{"formula": "gaseous P(OH)(OiPr)2⁻", "case": "doublet, in loosely held pieces, anion of: hydroxydiisopropoxyphosphine", "xc": "ωB97X-D3(BJ)", "zero-point energy [eV]": 5.759}
{"formula": "gaseous Ti(NHtBu)(OMe)3⁻", "case": "doublet, anion of: (tert-butylamido)trimethoxotitanium", "xc": "ωB97X-D3(BJ)", "zero-point energy [eV]": 7.072}
{"formula": "gaseous W(CO)5(py)⁺", "case": "doublet, cation of: pentacarbonyl(pyridine)tungsten", "xc": "ωB97X-D3(BJ)", "zero-point energy [eV]": 3.616}
{"formula": "gaseous Cr(CO)5(PH3)⁻", "case": "doublet, in loosely held pieces, anion of: pentacarbonyl(phosphine)chromium", "xc": "ωB97X-D3(BJ)", "zero-point energy [eV]": 1.810}
{"formula": "gaseous Cr(CO)5(NCMe)", "case": "name: (acetonitrile)pentacarbonylchromium", "xc": "ωB97X-D3(BJ)", "zero-point energy [eV]": 2.469}
{"formula": "gaseous SbH2(NEt2)", "case": "name: (diethylamido)dihydridoantimony", "xc": "ωB97X-D3(BJ)", "zero-point energy [eV]": 4.188}
{"formula": "gaseous MgCp(OSiMe3)", "case": "name: (cyclopentadienyl)(trimethylsiloxo)magnesium", "xc": "ωB97X-D3(BJ)", "zero-point energy [eV]": 5.452}
{"formula": "gaseous AsH2(hmds)⁺", "case": "doublet, cation of: (bis(trimethylsilyl)amino)arsine", "xc": "ωB97X-D3(BJ)", "zero-point energy [eV]": 6.737}
{"formula": "gaseous Zr(OMe)4(SMe2)", "case": "name: (dimethyl sulfide)tetramethoxozirconium", "xc": "ωB97X-D3(BJ)", "zero-point energy [eV]": 6.650}